{"formula": "silanol-terminated SiO2(101) in the α-cristobalite structure, αOH = 4.9 OH/nm² (single silanols only)", "case": "reaction O-HfI3* + NH3 → O-HfI2(NH2)* + HI (co-reactant's ligand exchange; following O-H* + HfI4 → O-HfI3* + HI; the grafted Hf is bonded to one O and one OH of the surface), surface cell area 1.63 nm²", "xc": "HSE06-D3(BJ)//r2SCAN+rVV10", "remark": "r2SCAN+rVV10 missed its lab check on barriers; a lower path may exist", "Ea from the adsorbed state [eV]": 1.87, "TS energy vs. separated reactants [eV]": 0.67, "backward barrier from the adsorbed products [eV]": 0.36, "energetic span of the reaction path, desorption included (largest rise from any state to a later one) [eV]": 2.15}
{"formula": "otherwise adsorbate-free Si(001)-2×1 at −3.0% in-plane strain", "case": "reaction SiH2Cl* → SiH2* + Cl* (decomposition of an adsorbed fragment; the group's Cl moves to a surface Si atom that is three or more bonds from its site, and its Si atom bonds to a surface Si atom that is two bonds from its site) at the two atoms of one dimer (Si-SiH2Cl and Si-Cl), surface cell area 2.22 nm²", "xc": "r2SCAN+rVV10", "remark": "this method missed its lab check on barriers; a state with two lone dangling bonds may have a lower, spin-polarized form", "activation energy barrier (Ea) [eV]": 0.49, "energy barrier of the reverse step [eV]": 1.10}